the vapor-phase conversion of IrH(PF3)3 into IrH3(PF3)3 via H2 oxidative addition was studied in PW6B95-D3(BJ) on a saddle from the learned potential OrbMol-v2 (remark: not checked against measurements; DFT didn't confirm this saddle), where its electronic energy of the transition state for step 1 of 2 on the singlet pathway relative to the separated reactants equals -2.4 kJ/mol and its electronic energy of the transition state for step 2 of 2 on the singlet pathway relative to the separated reactants equals -49.7 kJ/mol.

O at an interstitial site in amorphous Ga-Zn oxide (Ga:Zn = 2:1 at. ratio) (at a site where it rests at charge 0 as a peroxide ion, with O bonded to Ga at 1.89 Å, Ga at 2.00 Å, Zn at 2.45 Å, and O bonded to Zn at 1.97 Å, Ga at 2.07 Å, Fermi level at the conduction band minimum, against ½O2) was studied in DD-PBE0 (remark: a learned potential made the glass; not checked against measurements, and a related check on crystals missed; a single hole may be bound too weakly; one site in one model), where its E_f (q = -1) equals -0.33 eV.

Within RPBE ΔSCF on r²SCAN+rVV10 geometries, a C atom (bonded to F and 2 C, and to Co of the surface) of intact adsorbed hexafluorobutadiene on bare Co(0001) (coverage 1.19 per nm²) (remark: not checked against measurements) is found to have a core-level C 1s binding-energy shift (relative to C bonded to 2 C and F in gaseous C4F6, after adding the adsorbate-free surface's work function) of -2.95 eV.

a bilayer of α-In2Se3 (fourfold side up) on α-In2Se3 (fourfold side down) in AbBcA CaBbC stacking (sites lettered from the bottom, anions in capitals) was studied in DFT-LDA (remark: not checked against measurements), where its energy relative to AbBcA BcAaB stacking equals 22.66 meV per unit cell, its van der Waals gap (distance between facing atomic planes) equals 2.883 Å, its interlayer shear mode frequency in the rigid-layer approximation equals 11.8 cm-1 and its interlayer breathing mode of rigid layers equals 23.9 cm-1.

Within HSE06 ΔSCF on r²SCAN geometries, an O atom (neighbours Ga at 1.86 Å (which has 5 O), Ga at 1.89 Å (4 O), Ga at 1.89 Å (4 O)) in amorphous Ga2O3 (defect-free, quenched sample 3) (remark: not checked against measurements; a learned potential made the glass) is found to have a ΔE_B(O 1s) with respect to the pristine-film O average of 0.44 eV.

the Rh adatom on fcc Rh(100) (ideal cut) was studied in r2SCAN meta-GGA (remark: this method missed its lab check; may include the magnetism of the slab's underside; uses lower magnetic states in which it wasn't relaxed), where its migration energy E_m equals 0.92 eV and its activation energy of diffusion, formation plus migration equals 1.65 eV.

Within ωB97M-V//PBE0-D3(BJ), the gas-phase reaction AlH2(SMe) → AlH + MeSH (remark: not checked against measurements) is found to have an enthalpy of reaction at 298 K of 217.1 kJ/mol, a Gibbs energy change on reaction at 298 K and 1 bar of 177 kJ/mol, a Gibbs energy change on reaction at 500 K and 1 bar of 150 kJ/mol and a Gibbs energy change on reaction at 700 K and 1 bar of 124 kJ/mol.

A Si vacancy defect in 4H-SiC (space group P63mc) (on the hexagonal site of Si, net spin 2 μB at charge 0 and 3 μB at charge -1, in a metastable form at charge 0) was studied in r2SCAN meta-GGA (remark: may be a broken-symmetry spin state; this method missed its lab check), where its acceptor level (0/−) above E_v equals 0.85 eV and its acceptor level (0/−) below E_c equals 1.76 eV.

gallium vacancy in the vicinity of the interface between a pseudomorphic Al0.5Ga0.5N layer and GaN(0001) (6.0 Å into the Al0.5Ga0.5N from interface 2, the N face, (000-1), of GaN against Al0.5Ga0.5N, at a site bonded to 4 N) was studied in HISS (remark: one site in one model; the defect moves or rebonds away from this site; includes a wider rearrangement of the stack; not converged with the cell's size; the same calculation in HSE06 missed its lab check), where its U_eff (q = +3) equals 0.90 eV.

Within r2SCAN meta-GGA, hydrogen interstitial (H_i) in a-In-Ga-Zn-O with In:Ga:Zn = 3:1:2 (charge -1, with H bonded to Zn at 1.74 Å, In at 1.75 Å, and 2.24 Å from the nearest O) (remark: a learned potential made the glass; this method's wavenumbers just missed their lab check) is found to have a highest harmonic wavenumber of H of 1830 cm-1 and a Bader charge on H of -0.39 e.

Within r²SCAN molecular dynamics, a primary Ge recoil in Ge (space group Fd-3m) (bonded to 4 Ge, 144-atom cell at 0 K, kicked about 3° off [110], 37° from pointing at a bonded neighbour, on a line that passes 0.2 Å from the Ge atom 4.0 Å ahead) is found to have a greatest distance of the primary recoil atom from its original site for an initial kinetic energy of 20.6 eV of 5.51 Å, a greatest distance of the primary recoil atom from its original site for an initial kinetic energy of 24.8 eV of 5.67 Å, a greatest distance of the primary recoil atom from its original site for an initial kinetic energy of 29.7 eV of 6.11 Å, a greatest distance of the primary recoil atom from its original site for an initial kinetic energy of 32.6 eV of 7.46 Å and a greatest distance of the primary recoil atom from its original site for an initial kinetic energy of 35.7 eV of 7.82 Å.

the second transition state in the aqueous cleavage of the Si-O bond of Si(OH)-O at a bridgehead of the cage Si(OSiH2O)3SiH (a cluster model of SiO2) by F⁻ (3 further explicit waters, etchant at 1 mol/L, associative path; at this point: Si-O breaks) was studied in B3LYP-D4/C-PCM, where its Si–O distance to the leaving group equals 2.354 Å and its imaginary frequency magnitude equals 190 cm-1.